First-principles data

I-substituted ZnTe (F-43m, Te-site dopant fraction 6.25%, dopant concentration 1.1×10²¹ cm⁻³) (ordered doping with neutral centers, lattice parameters constrained to undoped r2SCAN+rVV10 values, excluding spin-orbit coupling) was studied in r2SCAN (remark: not checked against measurements), where its Fermi level relative to the conduction band minimum in the rigid-band model of the undoped host with the same number of electrons equals 0.693 eV and its D(E_F) for rigid bands of the pure host at matched electron density equals 7.2e+21 per eV per cm³.
Within TASK on r²SCAN geometries, AlP (F-43m) with S replacing 1.56% of the P atoms (3.8×10²⁰ cm⁻³) (without spin-orbit coupling, periodic arrangement of neutral dopant atoms, undoped bulk r2SCAN cell dimensions) (remark: not checked against measurements) is found to have a Fermi level relative to the conduction band minimum in the rigid-band model of the undoped host with the same number of electrons of 0.245 eV and a D(E_F) for rigid bands of the pure host at matched electron density of 2.5e+21 per eV per cm³.
wz-CdS (P6_3mc) with 1.39% Cl substitution on the S sublattice, 2.8×10²⁰ cm⁻³ (ordered doping with neutral centers, lattice parameters constrained to undoped r2SCAN+rVV10 values, excluding spin-orbit coupling) was studied in LAK on r²SCAN geometries (remark: not checked against measurements), where its Fermi energy measured from the bottom of the conduction band in the dopant-free host with as many added electrons and a uniform neutralizing background equals 0.625 eV.
orthorhombic Pmc2₁ MgZnO₂ with Al at 1.3×10²¹ cm⁻³ on 6.25% of Mg sites (periodically doped ordered alloy, neutral impurities, r2SCAN cell parameters from before doping, excluding SOC) was studied in r2SCAN (remark: not checked against measurements), where its Fermi energy measured from the bottom of the conduction band in the dopant-free host with as many added electrons and a uniform neutralizing background equals 1.101 eV.
ZnTe (F-43m) with Br on 6.25% of the Te sites (1.1×10²¹ cm⁻³) (periodic array of neutral dopants, at the undoped r2SCAN+rVV10 lattice, no spin-orbit coupling) was studied in r2SCAN (remark: not checked against measurements; the sampled k-points may miss some valleys), where its Fermi energy measured from the bottom of the conduction band in the dopant-free host with as many added electrons and a uniform neutralizing background equals 0.689 eV.
Within TASK on r²SCAN geometries, cubic SrTiO₃ (Pm-3m) doped with Y on 3.7% of the Sr sites (6.2×10²⁰ cm⁻³) (without spin-orbit coupling, periodic arrangement of neutral dopant atoms, undoped bulk r2SCAN cell dimensions) (remark: not checked against measurements; forms that distort the whole host were lower) is found to have a Fermi level relative to the conduction band minimum in the rigid-band model of the undoped host with the same number of electrons of 0.102 eV and a D(E_F) for rigid bands of the pure host at matched electron density of 1e+22 per eV per cm³.
Within LAK on r²SCAN geometries, R3m-phase InGaZnO₄ doped on the Zn site at B/(B + Zn) = 11.1 at.% (1.4×10²¹ B atoms/cm³) (Ga/Zn layer-ordered crystal, periodic neutral dopants on C_s sites, pristine r2SCAN cell, no SOC) (remark: not checked against measurements; another form is close in energy, and other methods may prefer it) is found to have a Fermi energy measured from the bottom of the conduction band in the dopant-free host with as many added electrons and a uniform neutralizing background of 1.312 eV.
Within HSE06 on r²SCAN geometries, I-substituted ZnSe (F-43m, Se-site dopant fraction 6.25%, dopant concentration 1.4×10²¹ cm⁻³) (without spin-orbit coupling, periodic arrangement of neutral dopant atoms, undoped bulk r2SCAN cell dimensions) (remark: not checked against measurements; the sampled k-points may miss some valleys) is found to have a Fermi energy measured from the bottom of the conduction band in the dopant-free host with as many added electrons and a uniform neutralizing background of 1.482 eV.
Within TASK on r²SCAN+rVV10 geometries, γ-InSe:Cl (R3m) with 2% of Se replaced by Cl (3.4 × 10^20 cm^-3) (bulk layered crystal, ordered array of neutral dopants, site bonded to 3 In in the upper half of its layer (along z), undoped r2SCAN+rVV10 lattice, no SOC) (remark: not checked against measurements) is found to have a Fermi level relative to the conduction band minimum in the rigid-band model of the undoped host with the same number of electrons of 0.629 eV and a D(E_F) for rigid bands of the pure host at matched electron density of 2.5e+21 per eV per cm³.